{"formula": "TlNb2CTe2", "sg": "P-3m1", "xc": "r2SCAN", "density [g/cm^3]": 8.41, "atomization energy per atom [eV atom⁻¹]": 5.01, "density of states at the Fermi level [per eV per atom]": 0.346}
{"formula": "Rb2ZnPdF6", "sg": "I4/m", "xc": "r2SCAN+rVV10", "density [g/cm^3]": 4.94, "atomization energy per atom [eV atom⁻¹]": 3.78}
{"formula": "MgOs2Si2", "sg": "I4/mmm", "xc": "PBE", "density [g/cm^3]": 9.48, "E_hull (compound itself excluded from the hull) [meV/atom]": 35, "atomization energy per atom [eV atom⁻¹]": 5.77, "density of states at the Fermi level [per eV per atom]": 0.29}
{"formula": "FeCl2", "sg": "P21/c", "xc": "r2SCAN+rVV10", "density [g/cm^3]": 3.34, "atomization energy per atom [eV atom⁻¹]": 3.67, "expt.": "FeCl2 (R-3m): density = 3.162 g/cm³ (298 K), cohesive energy = 3.47 eV per atom (heats of formation)"}
{"formula": "LuOF", "sg": "R-3m", "xc": "r2SCAN+D4", "density [g/cm^3]": 9.44, "E_hull (compound itself excluded from the hull) [meV/atom]": 14}
{"formula": "Co2U5O12", "sg": "P-1", "xc": "r2SCAN+U", "density [g/cm^3]": 9.59, "E_hull (compound itself excluded from the hull) [meV/atom]": 132}
{"formula": "NaPt4Be2As2", "sg": "P4/mmm", "xc": "r2SCAN+rVV10", "density [g/cm^3]": 10.99, "atomization energy per atom [eV atom⁻¹]": 4.92, "density of states at the Fermi level [per eV per atom]": 0.395}
{"formula": "AgVWO6", "sg": "Cm", "xc": "r2SCAN", "density [g/cm^3]": 6.25, "E_hull (compound itself excluded from the hull) [meV/atom]": 22, "atomization energy per atom [eV atom⁻¹]": 5.65}
{"formula": "CeMgAl4C4", "sg": "P-3m1", "xc": "r2SCAN", "density [g/cm^3]": 4.33, "E_hull (compound itself excluded from the hull) [meV/atom]": 7, "atomization energy per atom [eV atom⁻¹]": 5.34, "density of states at the Fermi level [per eV per atom]": 0.15}
{"formula": "Ba2AuBi", "sg": "Fm-3m", "xc": "r2SCAN+rVV10", "density [g/cm^3]": 7.95, "E_hull (compound itself excluded from the hull) [meV/atom]": 23, "atomization energy per atom [eV atom⁻¹]": 3.71}
{"formula": "Li4Mo3O8", "sg": "R3m", "xc": "r2SCAN", "density [g/cm^3]": 5.26, "E_hull (compound itself excluded from the hull) [meV/atom]": -19, "atomization energy per atom [eV atom⁻¹]": 5.28}
{"formula": "CsCl-type USb", "xc": "r2SCAN", "density [g/cm^3]": 11.25, "E_hull (compound itself excluded from the hull) [meV/atom]": 150, "atomization energy per atom [eV atom⁻¹]": 4.58, "density of states at the Fermi level [per eV per atom]": 0.25, "expt.": "USb (Fm-3m): cohesive energy = 930 kJ/mol (heats of formation); USb (NaCl type, Fm-3m): density = 9.98 g/cm³"}
{"formula": "WReO6", "sg": "Fm-3m", "xc": "PBE", "density [g/cm^3]": 7.05, "E_hull (compound itself excluded from the hull) [meV/atom]": 16, "atomization energy per atom [eV atom⁻¹]": 6.28, "density of states at the Fermi level [per eV per atom]": 0.16}
{"formula": "Y2Mn3Fe", "sg": "C2/m", "xc": "PBE", "density [g/cm^3]": 6.64, "E_hull (compound itself excluded from the hull) [meV/atom]": 80, "atomization energy per atom [eV atom⁻¹]": 4.11, "density of states at the Fermi level [per eV per atom]": 1.04}
{"formula": "LiOsMoO6", "sg": "P321", "xc": "r2SCAN", "density [g/cm^3]": 7.06, "E_hull (compound itself excluded from the hull) [meV/atom]": 51, "atomization energy per atom [eV atom⁻¹]": 5.33}
{"formula": "NaMn3Ge4O12", "sg": "Im-3", "xc": "r2SCAN", "density [g/cm^3]": 5.76, "E_hull (compound itself excluded from the hull) [meV/atom]": 98, "atomization energy per atom [eV atom⁻¹]": 4.84, "density of states at the Fermi level [per eV per atom]": 0.69}
{"formula": "AuGaSe2", "sg": "Cc", "xc": "r2SCAN+rVV10", "density [g/cm^3]": 7.41, "E_hull (compound itself excluded from the hull) [meV/atom]": 43, "atomization energy per atom [eV atom⁻¹]": 3.47}
{"formula": "Tm4Nb2O11", "sg": "Cm", "xc": "PBE", "density [g/cm^3]": 8.12, "E_hull (compound itself excluded from the hull) [meV/atom]": 39}
{"formula": "LiLaAu4O8", "sg": "I-4", "xc": "r2SCAN", "density [g/cm^3]": 9.49, "E_hull (compound itself excluded from the hull) [meV/atom]": -20, "atomization energy per atom [eV atom⁻¹]": 4.11}
{"formula": "YMn2PdO6", "sg": "Immm", "xc": "r2SCAN", "density [g/cm^3]": 6.42, "atomization energy per atom [eV atom⁻¹]": 5.40, "density of states at the Fermi level [per eV per atom]": 0.10}
{"formula": "Sr2MnFeO5", "sg": "P4/mmm", "xc": "r2SCAN", "density [g/cm^3]": 5.35, "atomization energy per atom [eV atom⁻¹]": 5.33, "density of states at the Fermi level [per eV per atom]": 0.074}
{"formula": "NaMnZr2F11", "sg": "C2/m", "xc": "r2SCAN+U", "density [g/cm^3]": 3.53, "E_hull (compound itself excluded from the hull) [meV/atom]": -5}
{"formula": "CsMoO3Cl", "sg": "Pnma", "xc": "r2SCAN", "density [g/cm^3]": 3.78, "E_hull (compound itself excluded from the hull) [meV/atom]": 52, "atomization energy per atom [eV atom⁻¹]": 4.77}
{"formula": "Mg3Mn2VO6", "sg": "C2/m", "xc": "PBE+U", "density [g/cm^3]": 4.41}
{"formula": "NiAs-type VP", "sg": "P63/mmc", "xc": "PBE", "density [g/cm^3]": 5.10, "E_hull (compound itself excluded from the hull) [meV/atom]": -41, "atomization energy per atom [eV atom⁻¹]": 5.27, "density of states at the Fermi level [per eV per atom]": 0.65, "expt.": "density = 5 g/cm³ (hexagonal, theoretical density)"}
{"formula": "CsSmTe2", "sg": "R-3m", "xc": "PBE", "density [g/cm^3]": 5.39, "E_hull (compound itself excluded from the hull) [meV/atom]": -61}
{"formula": "SrMn2N2", "sg": "P-3m1", "xc": "r2SCAN", "density [g/cm^3]": 5.41, "E_hull (compound itself excluded from the hull) [meV/atom]": 55, "atomization energy per atom [eV atom⁻¹]": 4.22}
{"formula": "Ca4FeO5", "sg": "C2/m", "xc": "r2SCAN+U", "density [g/cm^3]": 3.77, "E_hull (compound itself excluded from the hull) [meV/atom]": 35}
{"formula": "RbNaCu6S4", "sg": "P-3m1", "xc": "r2SCAN", "density [g/cm^3]": 3.74, "E_hull (compound itself excluded from the hull) [meV/atom]": 30, "atomization energy per atom [eV atom⁻¹]": 3.63}
{"formula": "W7Co4B7Te2", "sg": "Cm", "xc": "r2SCAN+rVV10", "density [g/cm^3]": 12.42, "E_hull (compound itself excluded from the hull) [meV/atom]": 216, "atomization energy per atom [eV atom⁻¹]": 6.58, "density of states at the Fermi level [per eV per atom]": 0.37}
{"formula": "Heusler Co2NbAl", "xc": "PBE", "density [g/cm^3]": 7.45, "E_hull (compound itself excluded from the hull) [meV/atom]": -43, "atomization energy per atom [eV atom⁻¹]": 5.55, "density of states at the Fermi level [per eV per atom]": 0.25}
{"formula": "CsGdZnTe3", "sg": "Cmcm", "xc": "r2SCAN+rVV10", "density [g/cm^3]": 5.68, "E_hull (compound itself excluded from the hull) [meV/atom]": -20, "atomization energy per atom [eV atom⁻¹]": 3.67, "expt.": "density = 5.679 g/cm³ (orthorhombic, 153 K, calculated from X-ray cell)"}